planar-constrained hexagonal h-Zn0.67Mg0.33O doped with Ti on 2.08% of cation sites and charge-balanced by 2.08% cation vacancies, zero pressure, one Zn30Mg16TiO48 SQS by DFT-LDA (remark: not checked against measurements) => unit-cell edge length a 3.407 Å, c lattice parameter 4.294 Å
bare TiN(100), surface Ti atom (bonded to 5 N, and to C of the adsorbate; 0.1 Å below the adsorbate-free surface's top heavy atom) beside reacted SiMe3Cl (split into C3H9Si (on N and Ti) and Cl (on Ti)), coverage 0.86 per nm² by r2SCAN ΔSCF on r2SCAN+rVV10 geometries (remark: its lab check passed, but had no case like this; other products may be lower) => ΔBE(Ti 2p3/2) vs. the substrate peak -0.02 eV, initial-state contribution to the Ti 2p3/2 core-level shift relative to the substrate peak 0.05 eV, ΔBE_final(Ti 2p3/2) vs. substrate peak -0.07 eV
α-cristobalite SiO2(101) slab terminated with NH2 at 4.9 groups/nm², inhibitor layer of butanethiol (bound by BuSH + NH2* → C4H9S* + NH3), A = 1.63 nm², θ = 0.6 molecules nm⁻² by r2SCAN+rVV10 (remark: the slab has a lower form; this layer may not form) => average S-Si bond length to the surface 2.13 Å, average total Bader charge of the largest chemisorbed fragment of a molecule -0.72 e, change in surface dipole moment per simulation cell from the uninhibited surface (positive when its positive end faces outward) -0.21 e Å
the gas-phase reaction Cu(acac)(CNMe) → Cu(acac) + CNMe, CNMe: methyl isocyanide, acac: acetylacetonato by ωB97M-V//PBE0-D3(BJ) (remark: this method missed its lab check) => bond dissociation enthalpy, ΔH_298 158.8 kJ mol⁻¹, ΔGr at 298 K and 1 bar 115 kJ mol⁻¹, ΔGr at 500 K and 1 bar 83 kJ mol⁻¹, ΔGr at 700 K and 1 bar 52 kJ mol⁻¹
rock salt Al0.67Sc0.33N with Lu on 4.17% of the cation sites, stress-free, one quasi-random Al30Sc16Lu2N48 cell by r²SCAN (remark: the same calculation in r2SCAN+rVV10 missed its lab check) => total energy relative to the wurtzite structure 158.5 meV per formula unit
glassy AlOF, reaction Al* + 3 F* + C2H6(g) → Al vacancy + AlF2(C2H5)(g) + HF(g) at a top Al atom (originally bonded to 4 F and 2 O), 1.39 nm² cell of a rebuilt version of the surface by RPBE//r2SCAN+rVV10 (remark: r2SCAN+rVV10 missed its lab check on which materials etch; one site of one small amorphous model) => overall ΔE per removed atom 4.79 eV
clean germanium (100) surface with p(2×2) ordering of buckled dimers, GeH4 adsorbed, 1.28 nm² surface unit cell by r2SCAN+rVV10 => adsorption energy for molecular (undissociated) adsorption, negative if favourable -0.40 eV
In-Ga-Zn oxide (amorphous, 3:1:2 metal atomic ratio), O atom (bonded to 4 In at 2.10 to 2.55 Å), melt-quench model no. 4, without defects by r²SCAN (remark: such values missed their lab check; a learned potential made the glass) => ¹⁷O C_Q 3.10 MHz, EFG asymmetry parameter η 0.15